Calculated properties

crystal, space group, method, remark, result
Y₇Pd₃, P6₃mc, r2SCAN, -, elastic constant C11 90.9 GPa; elastic constant C12 46.8 GPa; elastic constant C13 42.9 GPa; elastic constant C33 77.2 GPa; elastic constant C44 15.8 GPa
CaLa₄Ga₅, P4/mmm, r2SCAN, -, elastic constant C11 72.7 GPa; elastic constant C12 36.4 GPa; elastic constant C13 45.9 GPa; elastic constant C33 68.9 GPa; elastic constant C44 38.6 GPa; elastic constant C66 45.9 GPa
Ti₆GaSi, P6̄m2, r2SCAN, -, elastic constant C11 171 GPa; elastic constant C12 145 GPa; elastic constant C13 76.9 GPa; elastic constant C33 262 GPa; elastic constant C44 71.6 GPa
In2Ti6Si2O(PO4)12, R-3, r2SCAN, -, elastic constant C15 -0.2 GPa
C₂₄H₂₇NO₆, P1, r2SCAN+rVV10, -, elastic constant C11 19.6 GPa; elastic constant C12 10.3 GPa; elastic constant C13 9.6 GPa; elastic constant C22 15.7 GPa; elastic constant C23 11.8 GPa; elastic constant C33 25.5 GPa
CaMnF₄, C2/c, r2SCAN+U, -, elastic constant C11 146 GPa; elastic constant C12 47.8 GPa; elastic constant C13 71.1 GPa; elastic constant C22 115 GPa; elastic constant C23 34.1 GPa; elastic constant C33 105 GPa
Ca₈InGa₂, C2/m, r2SCAN, -, elastic constant C46 -2.1 GPa
SrAg₂CuF₆, P2₁/c, r2SCAN, -, elastic constant C44 14.5 GPa; elastic constant C55 14.2 GPa; elastic constant C66 26.0 GPa; elastic constant C15 -3.5 GPa; elastic constant C25 5.9 GPa; elastic constant C35 -1.9 GPa
K₃Ti₂Br₉, P2₁, r2SCAN+U+rVV10, elastically unstable, elastic constant C44 0.4 GPa; elastic constant C55 5.3 GPa; elastic constant C66 -1.6 GPa; elastic constant C15 0.1 GPa; elastic constant C25 -0.6 GPa; elastic constant C35 0.3 GPa
LiCd4Ge5O14(OH), P-1, r2SCAN, -, elastic constant C45 -1.7 GPa; elastic constant C46 -2.6 GPa; elastic constant C56 4.2 GPa
Pd4AgBi, C2/m, r2SCAN, -, elastic constant C44 54.8 GPa; elastic constant C55 28.2 GPa; elastic constant C66 40.3 GPa; elastic constant C15 15.3 GPa; elastic constant C25 7.5 GPa; elastic constant C35 -13.5 GPa
Zr₂CoBi, P2₁/m, r2SCAN, -, elastic constant C44 77.0 GPa; elastic constant C55 55.9 GPa; elastic constant C66 60.6 GPa; elastic constant C15 -21.7 GPa; elastic constant C25 6.6 GPa; elastic constant C35 -6.9 GPa